MVS gives a (0001)-cut slab of CoNi2 (roughly 12 Å in thickness, a {111} face of the cubic parent, outermost nickel substituted with copper) a work function Φ of 4.99 eV.
PBEsol gives the (110) surface plane of tetragonal ZrV2Ru3 in P4/mmm (film 8.4 angstroms in thickness) a work function Φ of 4.45 eV.
r2SCAN gives a (110) film of Nb2IrPd (about 8 Å thick, with Ta for the outermost Nb) a work function Φ of 4.33 eV.
PBEsol gives the (100) surface plane of tetragonal AgIn2Sn2 in I4mm (film 13.0 angstroms in thickness) a work function Φ of 4.07 eV.
SOGGA gives the (101) surface of Ca5Au4Ge in P4/mmm (10.4 Å film) a work function Φ of 3.34 eV.
r²SCAN+rVV10 gives the (110) surface of Mg2NiCu in Fm-3m (4.3 Å film) a work function Φ of 3.55 eV.
PBEsol gives the (100) surface plane of tetragonal CsCuF3 in I4/mcm (film 12.9 angstroms in thickness) a work function Φ of 5.78 eV.
PBEsol predicts that the (100) surface plane of orthorhombic Hf2TaNbGe2 in Immm (film 5.7 angstroms in thickness) has a work function Φ of 4.14 eV.
HISS gives the (001) surface plane of monoclinic Hf2CoNi6 in C2/m (film 11.9 angstroms in thickness) (remark: doubtful) a work function Φ of 4.67 eV.
PBEsol gives the (100) surface plane of tetragonal BaRuRhP2 in I-4m2 (film 7.9 angstroms in thickness) a work function Φ of 4.14 eV.
r2SCAN gives the (110) surface plane of tetragonal ScPd5Zn4 in P4/mmm (film 9.0 angstroms in thickness) a work function Φ of 4.40 eV.
rMS-RPBEl predicts that the (110) surface plane of tetragonal Mg4ScRh5 in P4/mmm (film 6.6 angstroms in thickness) has a work function Φ of 4.17 eV.
BLYP gives the (110) surface of NbRuNiAl in F-43m (6.4 Å film) a work function Φ of 3.69 eV.
r²SCAN+D3(BJ) gives the (010) surface plane of monoclinic Sc6Se2S3 in C2/m (film 11.0 angstroms in thickness) a work function Φ of 3.23 eV.
HSE06 gives the (11-20) surface of PtNi3Al6 in P3m1 (4.1 Å film) a work function Φ of 4.66 eV.
vdW-DF-C09 predicts that the (100) surface of YMn2Si2 in I4/mmm (5.8 Å film) has a work function Φ of 3.89 eV.
r2SCAN predicts that the (010) surface plane of monoclinic Ba2CaTaO6 in C2/m (film 11.9 angstroms in thickness) has a work function Φ of 5.75 eV.
r2SCAN predicts that the (11-20) surface plane of rhombohedral Ti2CAs in R-3m (film 7.9 angstroms in thickness) has a work function Φ of 4.30 eV.
HSE12 gives the (100) surface plane of tetragonal PbTe3 in P4/nmm (film 6.7 angstroms in thickness) (remark: doubtful) a work function Φ of 4.91 eV.
HSE03+SOC predicts that a sheet of TaNbAgS4 in P3m1 (2 layers) (remark: doubtful) has a work function Φ of 6.00 eV.
HSE06 gives the (100) surface plane of tetragonal Y4InSe3 in I4/mmm (film 5.8 angstroms in thickness) a work function Φ of 3.32 eV.
PBEsol gives a (110)-cut slab of Fe4PtNi (around 8 Å in thickness, indices relative to the ordered structure's axes, outermost Fe exchanged for Ru) a work function Φ of 5.37 eV.
r²SCAN+rVV10 predicts that the (001) surface of SrPdSi in P213 (9.7 Å film) has a work function Φ of 3.33 eV.
r2SCAN gives the (110) surface plane of tetragonal RhNi4Cu4 in I4/mmm (film 10.7 angstroms in thickness) a work function Φ of 4.73 eV.